Simulation summary

PBEsol predicts that MnSn₂ (P4/mmm, #123) (remark: not the ground state) has a bulk modulus of 61 GPa. r2SCAN predicts that KInF3 (R-3) has a bulk modulus of 35 GPa. HSE06 gives FrRbNaSb (P-3m1, #164) a bulk modulus of 10 GPa. MACE-MPA-0 (machine-learned potential) gives Cu2HfSSe2 (C2/m) a bulk modulus of 44 GPa. r2SCAN predicts that Ti₇Ni (Im-3m, #229) has a bulk modulus of 121 GPa. HSE12s predicts that Rh₇Li (Fm-3m, #225) has a bulk modulus of 255 GPa. r2SCAN predicts that Cr₈Co₆PdPt (P2/m, #10) has a bulk modulus of 212 GPa. SevenNet-0 (machine-learned potential) gives Ba₂Ni₂Sn (C2/c, #15) a bulk modulus of 41 GPa. r2SCAN predicts that UTi₂ (Fd-3m, #227) has a bulk modulus of 103 GPa. r2SCAN predicts that In₄As₃Sb (P-4m2, #115) has a bulk modulus of 53 GPa. WC gives YAgCuPb (F-43m, #216) a bulk modulus of 88 GPa. SevenNet-l3i5 (machine-learned potential) predicts that AsNO (I2₁2₁2₁, #24) (fixed PNO cell) has a bulk modulus of 75 GPa. PET-OMat-S (machine-learned potential) predicts that Mg₂Cd₂S₃Se (C2, #5) has a bulk modulus of 51 GPa. PET-OMat-S (machine-learned potential) predicts that Pd₄AgAu₂ (C2, #5) (C2 ordering) has a bulk modulus of 143 GPa. HSE06 gives SrLi₄Ge₃ (P4/mmm, #123) a bulk modulus of 30 GPa. SevenNet-l3i5+D3(BJ) (machine-learned potential) predicts that C₂₀H₁₀Br₈O₄ (P-1, #2) (remark: doubtful: it relaxed to a cell whose proportions differ from the given one's by over 8%) has a bulk modulus of 8 GPa.